VTi3C3N [R3m] was studied in DFT-LDA, where its density of states within about 0.2 eV of the Fermi level equals 0.344 states/eV per atom.